DFT results

HSE06 run on PbMgMo3O12 [P21/c] finished: calculated least direct gap = 3.72 eV
HSE06 run on CsCuSnS3 [No. 124] finished: calculated least direct gap = 2.74 eV, density = 3.53 g/cm³, energy above competing phases = 17 meV/atom
HSE06 run on ZnBeS2 [No. 92] finished: calculated least direct gap = 4.61 eV
HSE06 run on MgHgTe2 [I-42d] finished: calculated least direct gap = 1.63 eV
HSE06 run on BeCdZn2P8 [No. 5] finished: calculated least direct gap = 2.15 eV, calculated band gap with spin-orbit coupling = 1.87 eV
r²SCAN+rVV10 run on KPdVO4 [P4/n] finished: calculated least direct gap = 1.57 eV
HSE06 run on InSbS4 [P2/m] finished: calculated least direct gap = 1.48 eV
HSE06 run on KInO2 [No. 61] finished: calculated least direct gap = 3.26 eV, calculated band gap with spin-orbit coupling = 3.26 eV
HSE06 run on InAl4As5 [No. 4] finished: calculated least direct gap = 2.26 eV, calculated band gap with spin-orbit coupling = 2.12 eV
HSE06 run on Si3O6S [No. 4] finished: calculated least direct gap = 3.32 eV
HSE06 run on GaAlB2O6 [C2/c] finished: calculated least direct gap = 6.51 eV, calculated band gap with spin-orbit coupling = 6.06 eV
r²SCANh run on BiTe2O5I [Amm2] finished: calculated least direct gap = 3.48 eV, calculated band gap with spin-orbit coupling = 2.80 eV, density = 6.08 g/cm³, energy above competing phases = 47 meV/atom